r²SCAN+rVV10 gives the initially clean α-Al₂O₃(11̄02) surface with 1.6 O atoms per nm² each replaced by 2 Cl (lateral cell area of 1.22 nm²) (remark: a rebuilt layer, which a real surface needn't reach; from a provisional projection) a mean Cl-Al ICOHP (added Cl bonded to 1 Al) of -7.02 eV and a mean Cl-Al bond order ICOBI (added Cl bonded to 1 Al) of 0.80. DFT-HSE06 gives an O vacancy with added F near the interface of amorphous Al2O3 on β-Ga2O3(-201) (1.4 Å into the amorphous Al2O3 from interface 1) (remark: one site in one model; not checked against measurements) a binding energy (positive if bound) relative to a free F atom (charge +1 before and after) of 7.47 eV and a binding energy (positive if bound) relative to a free F atom (Fermi level at the CBM of β-Ga2O3) of 6.78 eV. r²SCAN + T-matrix and Boltzmann transport predicts that scandium substituting for carbon (ScC) in 4H-SiC (P6₃mc) (4H polytype, Sc on the hexagonal C site and relaxed off it, resembling an interstitial next to a vacancy, q = +3, 2 unpaired electrons, carrier scattering excluded, 1e20 defects/cm³) (remark: this method missed its lab check on dopants that give free carriers; the defect's scattering is probably a little low; leaves out scattering by the defect's spin or reorientation) has a mean phonon-defect scattering rate from the force-constant change alone (2 THz) of 0.84 ns⁻¹, a mean phonon-defect scattering rate from the force-constant change alone (3 THz) of 6.3 ns⁻¹, a mean phonon-defect scattering rate from the force-constant change alone (4 THz) of 49 ns⁻¹, a mean phonon-defect scattering rate from the force-constant change alone (6 THz) of 240 ns⁻¹, a mean phonon-defect scattering rate from the force-constant change alone (8 THz) of 180 ns⁻¹ and a mean phonon-defect scattering rate from the force-constant change alone (12 THz) of 210 ns⁻¹. DFT-PBEsol predicts that interstitial H at the Σ5 (310)[001] symmetric tilt grain boundary in rock-salt TiN (one impurity atom per 0.57 nm²) (remark: not checked against measurements) has a segregation energy from an interstitial site in bulk TiN (negative if bound) (most stable site) of -2.33 eV. r²SCAN on HSE06 geometries predicts that ruthenium substituting for germanium (RuGe) in tetragonal GeO₂ (charge +1, spin 3/2, about D2h symmetry, nucleus: O with 2 Ge at 1.90 to 1.95 Å and 1 Ru at 1.91 Å, 1.91 Å from the atom with the most spin, mean of 4 alike) has a quadrupole coupling eQVzz/h of ¹⁷O of 6.16 MHz and a net spin on the atom (in its Voronoi cell) of 0.153 electrons. HSE06 ΔSCF on r²SCAN+rVV10 geometries predicts that a surface Ga atom (bonded to 5 O, and to O of the adsorbate; 1.8 Å below the adsorbate-free surface's top heavy atom) beside intact adsorbed HCOOH on hydroxylated β-Ga₂O₃(010) surface with 5.8 terminal and 5.8 bridging OH groups per nm² (surface concentration Γ = 0.73 nm⁻²) (remark: its lab check passed, but had no case like this; partly dissociated, with a bond stretched by over 18%; its calibration, in a metal, may not carry over; at best metastable, as a reacted form is lower) has a core-level Ga 2p3/2 binding energy (from the vacuum level of the adsorbate-free surface, calibrated to one measured line) of 1122.86 eV. r²SCAN+rVV10 predicts that the removal of one surface atom as TaH(g) on initially unpassivated cubic TaN(100) with hydrogen adsorbed to an areal density of 2.6 atoms/nm² (lateral cell area of 0.77 nm²) (remark: not checked against measurements; an upper bound; r2SCAN+rVV10's magnetism here may be an artefact; the starting surface has a lower form) has a removal energy (at the easiest site found, with any ligands taken from the surface) of 8.82 eV. DFT-PBEsol predicts that a 3-atom Re cluster on Rh(111) (lowest flat-lying form) has a shortest Re-Re distance within the cluster of 2.41 Å, a shortest distance to a surface Rh atom of 2.48 Å, a net Bader charge on the cluster of 0.81 e, a net Hirshfeld spin moment on the cluster of 0.0 μB and an adhesion energy against the free cluster frozen in this shape (positive if bound) of 12.74 eV. DFT-r2SCAN predicts that [12̄10] symmetric tilt grain boundary with (202̄5) boundary plane in hcp Hf (remark: not checked against measurements; a lower structure may exist) has a work of separation to the crystal's plain, relaxed faces of 3.45 J/m². DFT-HSE06 gives the carbon–fluorine complex (CO–FO) in ordered Hf₀.₅Zr₀.₅O₂ (Pc) (polar orthorhombic phase, Hf and Zr in alternate (001) planes, charge 0, spin 1/2, on the O site with 1 Hf and 2 Zr at a mean 2.11 Å and the O site with 2 Hf and 2 Zr at a mean 2.19 Å, about C1 symmetry, nucleus: Zr with 6 O at 2.04 to 2.32 Å and 1 C at 2.22 Å, 2.22 Å from the atom with the most spin) (remark: this charge is never the stable one; the isotropic part is numerically unsure by about 3 MHz; the isotropic part lacks core polarization) a principal ⁹¹Zr hyperfine value (smallest in size) of -26.6 MHz, a principal ⁹¹Zr hyperfine value (middle in size) of -31.0 MHz and a principal ⁹¹Zr hyperfine value (largest in size) of -52.3 MHz. transition-state theory on r²SCAN+rVV10 gives the reaction W-O + NH3 → W-NH2 + H-O of one molecule with one W-O bond in amorphous WO3 (at one 1.83 Å bond picked for a low product, with the attacked W bonded to 6 O, and the leaving O to 2 W at an angle of 112° to the bond) (remark: not checked against measurements; a learned potential made the glass; other bonds change too; its cells are open ones, with large voids; the attacked bond doesn't fully break; no tunnelling or back reaction) a log10 of the prefactor in s⁻¹ (including the zero-point term, 25 °C) of 14.8, a log10 of the prefactor in s⁻¹ (including the zero-point term, 400 °C) of 13.4 and a log10 of the prefactor in s⁻¹ (including the zero-point term, 900 °C) of 13.1. r²SCAN on r²SCAN+rVV10 geometries gives a surface O atom (bonded to H and 2 La, and to Zn of the adsorbate; level with the adsorbate-free surface's top heavy atom; one of 3 alike) beside the adsorbed product of the step O-H* + ZnEt2 → O-ZnEt* + C2H6 on hydroxylated hexagonal La2O3(0001), with 10.0 OH per nm² (coverage 0.83 per nm²) (remark: one of several forms of this termination; the surface is metastable, as it has a lower form; the product may have lower forms) a Bader charge of O (ground state) of -1.33 e and a range of the initial-state O 1s shifts over the like atoms (highest less lowest) of 0.27 eV. r²SCAN on HSE06 geometries predicts that the germanium–tantalum complex (GeZr–TaZr) in monoclinic ZrO₂ (P2₁/c) (charge 0, spin 1/2, about C1 symmetry, nucleus: Zr with 7 O at 2.05 to 2.28 Å, 3.65 Å from the atom with the most spin) (remark: hardly checked against measurements for such a metal; this charge is never the stable one; the isotropic part is numerically unsure by about 3 MHz; the isotropic part lacks core polarization; in a test radical the isotropic part was over 25% off the all-electron value) has an isotropic ⁹¹Zr hyperfine coupling a of -6.01 MHz. BEEF-vdW on rev-vdW-DF2 geometries gives an ordered monolayer of the sulfonic acid C18H38O3S (R-SO3H → RSO3* + H*, R = octadecyl, H* on a surface anion) on clean rutile TiO₂ (110) surface (1-molecule cell, 2.61 molecules/nm²) (remark: not checked against measurements; sensitive to the slab's thickness) a reaction energy per molecule (from the uncoated surface and the gas, negative if favourable) of -2.86 eV. HSE06 ΔSCF on r²SCAN geometries gives a Ga atom (neighbours O at 1.86, 1.88 and 1.89 Å; H at 1.62 Å; nearest metal Zn at 2.93 Å; 1.62 Å from the defect) at an O vacancy holding two H (charge 0; as two H on metals; the missing O was bonded to 1 Ga and 3 Zn; nearest metals Ga at 1.8 Å, Zn at 2.1 Å, Zn at 2.2 Å, Zn at 3.1 Å and Zn at 3.2 Å) in amorphous oxide of Ga and Zn in the atomic ratio 1:2 (remark: not checked against measurements; a learned potential made the glass; includes a lasting rearrangement of the glass) a core-level Ga 2p binding-energy shift (relative to its element's mean in the defect-free film) of 0.58 eV. HISS predicts that an interface-adjacent O interstitial in the Al₂SiO₅/GaN(0001) heterostructure (0.0 Å into the amorphous Al2SiO5 from interface 2, the N face, (000-1), of GaN against Al2SiO5, bonded to 1 Al + 3 Ga at charge +2, bonded to 1 Ga + 2 Si at charge -2) (remark: one site in one model; the same calculation in HSE06 missed its lab check) has a transition level above valence band of GaN (0/-2) of 2.98 eV.